PBE0-D3(BJ)//ωB97X-D3(BJ) run on splitting of a free SeHI molecule into neutral SeI and H fragments (remark: not checked against measurements) finished: bond strength (BDE, 0 K) = 2.84 eV
ωB97M-V//ωB97X-D3(BJ) run on the gas-phase dissociation W(vinyl)F5 → WF5 + C2H3 (remark: not checked against measurements) finished: bond strength (BDE, 0 K) = 2.29 eV
r2SCAN-D4//ωB97X-D3(BJ) run on the gas-phase dissociation Co(MeCp)H → Co(MeCp) + H (remark: not checked against measurements) finished: bond strength (BDE, 0 K) = 3.08 eV
PBE0-D3(BJ)//ωB97X-D3(BJ) run on gas-phase dissociation SbH2(SiMe3) → SbH2 + SiMe3 (remark: not checked against measurements) finished: bond strength (BDE, 0 K) = 2.58 eV
CCSD(T)//ωB97X-D3(BJ) run on homolytic cleavage of the F–H bond in gaseous HF (remark: not checked against measurements) finished: bond strength (BDE, 0 K) = 5.80 eV
ωB97M-V//ωB97X-D3(BJ) run on homolytic cleavage of the Cr–S bond in gaseous CrS (remark: not checked against measurements; spin-contaminated) finished: bond strength (BDE, 0 K) = 3.11 eV
PBE0-D3(BJ)//ωB97X-D3(BJ) run on gas-phase dissociation BMe2(OCH2CF3) → BMe2 + OCH2CF3 (remark: not checked against measurements) finished: bond strength (BDE, 0 K) = 5.66 eV
B2GP-PLYP-D3(BJ)//ωB97X-D3(BJ) run on the gas-phase dissociation CoCl2(PMe3) → CoCl(PMe3) + Cl (remark: not checked against measurements) finished: bond strength (BDE, 0 K) = 3.17 eV
PBE0-D3(BJ)//ωB97X-D3(BJ) run on unimolecular gas-phase decomposition of HfF2(NH2) to HfF2 + NH2 (remark: not checked against measurements; the spin-orbit correction may lower a closed shell slightly too much) finished: bond strength (BDE, 0 K) = 4.53 eV
ωB97M-V//ωB97X-D3(BJ) run on splitting of a free MoO2Cl(OH) molecule into neutral MoOCl(OH) and O fragments (remark: not checked against measurements; unsure, as CCSD(T) disagrees) finished: bond strength (BDE, 0 K) = 5.98 eV
CCSD(T)//ωB97X-D3(BJ) run on unimolecular gas-phase decomposition of CuCl(OH2) to CuCl + H2O (remark: not checked against measurements) finished: bond strength (BDE, 0 K) = 1.29 eV
r2SCAN-D4//ωB97X-D3(BJ) run on the gas-phase dissociation MgH(NHMe) → MgH + NHMe (remark: not checked against measurements) finished: bond strength (BDE, 0 K) = 2.92 eV
PBE0-D3(BJ)//ωB97X-D3(BJ) run on splitting of a free CClI3 molecule into neutral CClI2 and I fragments (remark: not checked against measurements) finished: bond strength (BDE, 0 K) = 1.50 eV
r2SCAN-D4//ωB97X-D3(BJ) run on splitting of a free C2F2 molecule into neutral C2F and F fragments, parent molecule: difluoroacetylene (remark: not checked against measurements) finished: bond strength (BDE, 0 K) = 5.21 eV
PBE0-D3(BJ)//ωB97X-D3(BJ) run on unimolecular gas-phase decomposition of Cd(OH)2 to Cd(OH) + OH (remark: not checked against measurements) finished: bond strength (BDE, 0 K) = 3.35 eV
ωB97M-V//ωB97X-D3(BJ) run on gas-phase dissociation SnMe3(dmae) → SnMe2(dmae) + CH3, dmae: 2-dimethylaminoethoxo (remark: not checked against measurements) finished: bond strength (BDE, 0 K) = 2.82 eV
ωB97M-V//ωB97X-D3(BJ) run on splitting of a free CF2Br molecule into neutral CF2 and Br fragments (remark: not checked against measurements) finished: bond strength (BDE, 0 K) = 1.27 eV
PBE0-D3(BJ)//ωB97X-D3(BJ) run on unimolecular gas-phase decomposition of TaF5(AsH3) to TaF5 + AsH3 (remark: not checked against measurements) finished: bond strength (BDE, 0 K) = 0.44 eV
B2GP-PLYP-D3(BJ)//ωB97X-D3(BJ) run on gas-phase dissociation SiI(OMe)2 → Si(OMe)2 + I (remark: not checked against measurements) finished: bond strength (BDE, 0 K) = 1.35 eV
ωB97M-V//ωB97X-D3(BJ) run on gas-phase dissociation MoCl2(OEt) → MoCl(OEt) + Cl (remark: not checked against measurements) finished: bond strength (BDE, 0 K) = 4.24 eV
ωB97M-V//ωB97X-D3(BJ) run on splitting of a free SiF2ClBr molecule into neutral SiFClBr and F fragments (remark: not checked against measurements) finished: bond strength (BDE, 0 K) = 6.71 eV
PBE0-D3(BJ)//ωB97X-D3(BJ) run on gas-phase dissociation Cu(nacnac)(NH3) → Cu(NH3) + nacnac, nacnac: N,N'-dimethyl-2,4-pentanediiminato (remark: not checked against measurements) finished: bond strength (BDE, 0 K) = 3.62 eV
PBE0-D3(BJ)//ωB97X-D3(BJ) run on the gas-phase dissociation PO → P + O (remark: not checked against measurements) finished: bond strength (BDE, 0 K) = 5.95 eV
r2SCAN-D4//ωB97X-D3(BJ) run on the gas-phase dissociation FeI2 → FeI + I (remark: not checked against measurements; a ground state's spin is unsure) finished: bond strength (BDE, 0 K) = 3.44 eV